Computed values

LAK on r²SCAN geometries run on amorphous In-Ga-Zn oxide (In:Ga:Zn = 1:3:6), O atom (bonded to 2 Ga and 1 Zn; 3.94 Å from the defect) at an O vacancy holding two H (charge 0; as two H on metals; the missing O was bonded to 1 In, 1 Ga and 1 Zn; nearest metals Ga at 2.2 Å, Zn at 2.2 Å, In at 2.3 Å, Zn at 3.3 Å and Zn at 3.5 Å) (remark: such values missed their lab check; a learned potential made the glass) finished: quadrupole coupling C_Q of ¹⁷O = 5.31 MHz
LAK on r²SCAN geometries run on amorphous InGaZnO4 (cooled at 270 K/ps), O atom (bonded to 2 In and 2 Zn; 3.44 Å from the defect) at an O vacancy (charge 0; the missing O was bonded to 1 In, 1 Ga and 2 Zn; nearest metals Zn at 1.7 Å, Zn at 1.7 Å, Ga at 1.7 Å, In at 2.4 Å and In at 3.4 Å) (remark: such values missed their lab check; a learned potential made the glass; includes a lasting rearrangement of the glass) finished: quadrupole coupling C_Q of ¹⁷O = 2.18 MHz
HSE06 on r²SCAN geometries run on a-InGaZnO (In:Ga:Zn = 1:2:1), O atom (of a hydroxyl; neighbours Ga at 1.81 Å (which has 4 O), In at 2.09 Å (5 O); H at 1.025 Å; 1.02 Å from the defect) at an O vacancy holding two H (charge +2; as one H on metal and a hydroxyl; the missing O was bonded to 1 Ga and 3 Zn; nearest metals Zn at 1.8 Å, Zn at 1.9 Å, Zn at 2.1 Å, Ga at 2.4 Å and In at 3.4 Å) (remark: such values missed their lab check; a learned potential made the glass) finished: quadrupole coupling C_Q of ¹⁷O = 6.29 MHz, field-gradient asymmetry η = 0.26
r²SCAN with semicore states run on a-InGaZnO (In:Ga:Zn = 4:2:3), O atom (bonded to 3 In at 2.08 to 2.16 Å), undefected host, quenched structure no. 3 (remark: such values missed their lab check; a learned potential made the glass; the sign means little, as η is near 1) finished: quadrupole coupling C_Q of ¹⁷O = 3.71 MHz
LAK on r²SCAN geometries run on a-InGaZnO (In:Ga:Zn = 1:3:2), O atom (bonded to 2 Ga and 1 Zn at 1.83 to 2.21 Å), undefected host, quenched structure no. 2 (remark: such values missed their lab check; a learned potential made the glass) finished: quadrupole coupling C_Q of ¹⁷O = 4.20 MHz
r2SCAN meta-GGA run on amorphous Ga-Zn-O with Ga:Zn = 2:1, O atom (bonded to 3 Ga; to 2 Ga and 1 Zn without the defect; 4.00 Å from the defect) at an O vacancy holding one H (charge +1; as H on metal; the missing O was bonded to 2 Ga and 1 Zn; nearest metals Ga at 1.8 Å, Zn at 2.2 Å, Ga at 2.8 Å, Ga at 3.1 Å and Ga at 3.3 Å) (remark: such values missed their lab check; a learned potential made the glass) finished: quadrupole coupling C_Q of ¹⁷O = 4.39 MHz, field-gradient asymmetry η = 0.80
HSE06 on r²SCAN geometries run on amorphous In-Ga-O with In:Ga = 1:1, O atom (bonded to 2 In and 1 Ga; 3.20 Å from the defect) at an O vacancy (charge 0; the missing O was bonded to 1 In and 3 Ga; nearest metals In at 1.5 Å, Ga at 1.6 Å, Ga at 2.7 Å, Ga at 2.7 Å and Ga at 3.1 Å) (remark: such values missed their lab check; a learned potential made the glass; includes a lasting rearrangement of the glass) finished: quadrupole coupling C_Q of ¹⁷O = 6.32 MHz
HSE06 on r²SCAN geometries run on amorphous In-Ga-Zn oxide (In:Ga:Zn = 10:1:1), O atom (bonded to 1 In and 2 Ga at 1.82 to 2.20 Å), defect-free, quenched sample 1 (remark: such values missed their lab check; a learned potential made the glass) finished: quadrupole coupling C_Q of ¹⁷O = 4.77 MHz
r2SCAN meta-GGA run on am-Ga2O3, O atom (bonded to 3 Ga; 3.17 Å from the defect) at an O vacancy holding one H (charge +1; as H on metal; the missing O was bonded to 3 Ga; nearest metals Ga at 1.7 Å, Ga at 2.5 Å, Ga at 2.6 Å, Ga at 3.6 Å and Ga at 3.6 Å) (remark: such values missed their lab check; a learned potential made the glass; includes a lasting rearrangement of the glass) finished: quadrupole coupling C_Q of ¹⁷O = -5.91 MHz, field-gradient asymmetry η = 0.69
HSE06 on r²SCAN geometries run on a-InGaZnO (In:Ga:Zn = 3:1:1), O atom (bonded to 1 In, 1 Ga and 2 Zn at 1.91 to 2.32 Å), undefected host, quenched structure no. 2 (remark: such values missed their lab check; a learned potential made the glass) finished: quadrupole coupling C_Q of ¹⁷O = -3.03 MHz
HSE06 on r²SCAN geometries run on amorphous In-Ga-Zn oxide (In:Ga:Zn = 2:1:1), O atom (bonded to 2 In and 1 Zn; 2.89 Å from the defect) at an O vacancy holding one H (charge -1; as H on metal; the missing O was bonded to 2 Ga and 1 Zn; nearest metals Ga at 1.7 Å, Ga at 1.9 Å, Zn at 2.4 Å, Ga at 2.6 Å and Ga at 3.7 Å) (remark: such values missed their lab check; a learned potential made the glass; the structure isn't a minimum in HSE06; metals trap two of the electrons, and in HSE06 such forms are almost never as stable as charge +1) finished: quadrupole coupling C_Q of ¹⁷O = 5.12 MHz
r2SCAN meta-GGA run on a-InGaZnO (In:Ga:Zn = 1:1:4), O atom (bonded to 3 In and 1 Zn at 2.15 to 2.32 Å), undefected host, quenched structure no. 4 (remark: such values missed their lab check; a learned potential made the glass) finished: quadrupole coupling C_Q of ¹⁷O = 2.43 MHz, field-gradient asymmetry η = 0.68